[r²SCAN] rhombohedral BiIn3(BO3)4 (#167), (10-14) facet: surface energy = 0.99 J/m²
[r²SCAN] hexagonal Zr3Ta2Ga3C (#193), (11-20) facet: surface energy = 2.13 J/m²
[r²SCAN] triclinic Ag8InAl6MoF32 (#2), (221) facet: surface energy = 0.51 J/m²
[r²SCAN] HfZr2WC4 (R-3m), (01-18) surface: surface energy = 1.55 J/m²
[r2SCAN+U] rhombohedral CdAlO2 (#166), (10-17) facet: surface energy = 0.49 J/m²
[r²SCAN] monoclinic BiNbO5 (#9), (001) facet (remark: may be polar): surface energy = 0.75 J/m²
[r²SCAN] cubic Ti6Al2O (#225), (100) facet: surface energy = 1.99 J/m²
[r²SCAN] hexagonal BeWN2 (#186), (10-13) facet (remark: may be polar): surface energy = 2.93 J/m²
[r²SCAN] monoclinic lanthanum yttrium oxide (#5), (011) facet: surface energy = 0.88 J/m²
[r²SCAN] hexagonal titanium monosulfide (#187), (20-21) facet: surface energy = 1.71 J/m²
[r²SCAN] trigonal Hf8N (#164), (02-21) facet: surface energy = 2.04 J/m²
[r²SCAN] Hf5As4 (P63/mcm), (11-20) surface: surface energy = 1.13 J/m²
[r²SCAN] tetragonal LaIrC2 (#76), (110) facet: surface energy = 1.25 J/m²
[r2SCAN+rVV10] tetragonal H2SiCO (#83), (210) facet: surface energy = 0.13 J/m²
[r2SCAN+U+rVV10] trigonal rubidium hexafluorotitanate (#164), (10-10) facet: surface energy = 0.33 J/m²
[r²SCAN] Zr2Cu2As3 (P63/mmc), (0001) surface: surface energy = 0.63 J/m²
[r²SCAN] orthorhombic BaBeGeO4 (#33), (201) facet: surface energy = 0.89 J/m²
[r2SCAN+rVV10] monoclinic Zn2RuCl6 (#12), (001) facet: surface energy = 0.12 J/m²
[r²SCAN] orthorhombic NbPtAl (#63), (011) facet: surface energy = 2.31 J/m²
[r²SCAN] orthorhombic Li2Hf3N4 (#71), (001) facet: surface energy = 0.99 J/m²
[r²SCAN] Mo2Tc2C3 (P-6m2), (10-10) surface: surface energy = 3.34 J/m²
[r2SCAN+rVV10] CaMg2Zn12GeF32 (C2), (010) surface: surface energy = 0.70 J/m²
[r²SCAN] orthorhombic GaCrO4 (#63), (010) facet: surface energy = 0.43 J/m²
[r²SCAN] GdHfO2N (Pnma), (010) surface: surface energy = 1.40 J/m²
[r²SCAN] hexagonal Zr5Si3C (#193), (11-21) facet: surface energy = 2.12 J/m²
[r²SCAN] ZrNb3SiS4 (I4/mcm), (110) surface: surface energy = 0.00 J/m²
[r2SCAN+rVV10] orthorhombic Mg3AlSb2P (#20), (100) facet (remark: may be polar): surface energy = 0.93 J/m²
[r²SCAN] rhombohedral ScNi3 (#166), (10-17) facet: surface energy = 2.25 J/m²
[r²SCAN] hexagonal Mg2Ni3Pt (#194), (10-13) facet: surface energy = 1.81 J/m²
[r²SCAN] monoclinic ZnBeGeSiN4 (#7), (110) facet (remark: may be polar): surface energy = 2.10 J/m²
[r²SCAN] orthorhombic Tm3GaO6 (#36), (221) facet (remark: may be polar): surface energy = 1.36 J/m²
[r²SCAN] ScAg3 (I4/mmm), (112) surface: surface energy = 1.16 J/m²